Simulation summary

When Sn₂SSe₃ (space group Pm) is calculated with r²SCAN+D3(BJ), the mean distance from the Sn site to its 6 nearest neighbours is 2.676 Å.
We ran PBEsol on Sn₆SeTe₅ (space group C2/m) and found that its mean distance from the Sn site to its 6 nearest neighbours is 3.118 Å.
We ran r²SCAN on Sn₃SSe₂ (space group C2/m) and found that its mean distance from the Sn site to its 6 nearest neighbours is 2.976 Å.
We ran r²SCAN+rVV10 on VSn2Se4Te2 (space group C2/m) (remark: not the ground state) and found that its mean distance from the Sn site to its 6 nearest neighbours is 2.802 Å.
We ran PBEsol on SnSeTe (space group C2/m) and found that its mean distance from the Sn site to its 6 nearest neighbours is 2.893 Å.
We ran rVV10 on SnVS₄ (space group P2/m) and found that its mean distance from the Sn site to its 6 nearest neighbours is 2.615 Å.
We ran r²SCAN+D3(BJ) on HfSnSe₂Te₂ (space group Pm) and found that its mean distance from the Sn site to its 6 nearest neighbours is 2.855 Å.
We ran HSE06 on HfSnGe₂O₈ (space group Cm) and found that its mean distance from the Sn site to its 6 nearest neighbours is 2.051 Å.
When Sn₅STe₄ (space group C2/m) is calculated with r²SCAN, the mean distance from the Sn site to its 6 nearest neighbours is 3.133 Å.
We ran r²SCAN on Rb₂Li₂SnO₄ (space group C2/m) and found that its mean distance from the Sn site to its 6 nearest neighbours is 2.136 Å.
When MgSnSiO₅ (space group Cc) is calculated with r²SCAN, the mean distance from the Sn site to its 6 nearest neighbours is 2.053 Å.
We ran r²SCAN on Sn₂ZnO₃ (space group C2/m) and found that its mean distance from the Sn site to its 6 nearest neighbours is 2.709 Å.
We ran r²SCAN+D3(BJ) on HfSnS₃Se (space group Cm) and found that its mean distance from the Sn site to its 6 nearest neighbours is 2.624 Å.